First-principles data

crystal	symmetry	system	theory	remark	substitution energy E_sub [eV]
In2GaAlN4	I-4, no. 82	Cd dopant on a Ga site, 1 in 4	PBE	-	3.45
ScAl2N3	P-3m1, no. 164	S dopant on a N site (next to 1 Al and 4 Sc), 1 in 18	SevenNet-l3i5 (machine-learned potential)	-	2.50
ordered Ge0.25Si0.75	R3, no. 146	As dopant on a Ge site (site 2 of 3), 1 in 6	PBE	doubtful: it includes the strain energy of another functional's geometry	0.49
PdSi	P213, no. 198	Sn dopant on a Si site, 1 in 16	PBE	-	0.30
ordered Si0.125Ge0.875	Amm2, no. 38	As dopant on a Ge site (site 2 of 5), 1 in 28	r2SCAN	doubtful: it includes the strain energy of another functional's geometry	0.56
BaTiO3	Pm-3m, no. 221	Sn dopant on a Ti site, 1 in 8	r2SCAN	doubtful: it includes the strain energy of another functional's geometry	4.71
TiSnSe4	P3m1, no. 156	Sb dopant on a Sn site, 1 in 4	PBE+D3(BJ)	-	0.64
t-ZrO2	-	Ti dopant on a Zr site, 1 in 8	PET-OMat-S+D3(BJ) (machine-learned potential)	-	1.53